First-principles data

Cs3LaF6 (space group C2/m) was studied in r²SCAN, where its number of electrons in occupied 5p states per Cs atom equals 5.9, its occupied Cs 5p band center relative to the valence band maximum equals -4.83 eV, its number of electrons in occupied 5d states per La atom equals 1.0, its occupied La 5d band center relative to the valence band maximum equals -1.26 eV, its number of electrons in occupied 4f states per La atom equals 0.2 and its occupied La 4f band center relative to the valence band maximum equals -0.55 eV. NaSrBiSe3 (space group P21/m) was studied in r2SCAN+rVV10, where its E_hull equals 27 meV per atom, its cohesive energy E_c equals 3.63 eV/atom, its ρ_calc equals 5.51 g/cc and its E_form (SOC) equals -1.292 eV/atom. Within r²SCAN, Y10Ga3Si3 (space group P-62m) is found to have a J_s of 0.008 T and a spin polarization of the density of states at the Fermi level of 11 %. Within r²SCAN, HgSnF6 (space group R-3) is found to have an in-plane (ab) hole effective mass of 4.8 mₑ and a m*_h,∥c of 2.3 mₑ. Within r²SCAN, Zn3ScGaO6 (space group R3m) is found to have an electron effective mass m_n* (density of states) of 0.33 mₑ, an effective density of states in the conduction band at 300 K of 4.7e+18 per cm³, a CB1–CB2 separation of 1.39 eV, an effective hole mass of 2.2 mₑ, a density-of-states mass m_d* for holes of 4.2 mₑ and an effective density of states in the valence band at 300 K of 2.1e+20 per cm³. Within HSE, Tutton's salt Cs2Mn(SO4)2·6H2O is found to have a computed band gap of 5.42 eV. Within r²SCAN, Ag2Cr2SiS6 (space group C2/m) is found to have a magnetic moment of 0.00 Bohr magnetons per atom. Within r²SCAN, tetragonal Fe2B (space group I4/mcm) is found to have a worst-axis resistivity scaling figure of merit ρ_0 × λ of 12.7 ×10⁻¹⁶ Ω m² and a spin polarization of the current of 42 %. Within r²SCAN, CaHf4N5 (space group R-3m) is found to have a formation enthalpy of -1.87 eV/atom. Within r2SCAN shifted to the HSE06 gap, CaAgCu2F8 (space group I-4) is found to have a computed absorption onset relative to the band gap of 0.23 eV, an E_onset (direct absorption, α = 10/μm) of 2.47 eV, a coefficient of direct absorption for 589 nm light of 0.00 per μm and a photovoltaic efficiency limit of a 0.5 μm film from direct optical transitions of 12.1 %. Within r²SCAN, Mg6CuSi (space group Amm2) is found to have a worst-axis resistivity scaling figure of merit ρ_0 × λ of 14.8 ×10⁻¹⁶ Ω m². Within HSE, KBaGaF6 (space group P312) is found to have a computed smallest direct band-gap energy E_g,dir of 8.17 eV and a computed band gap including spin-orbit coupling of 8.17 eV.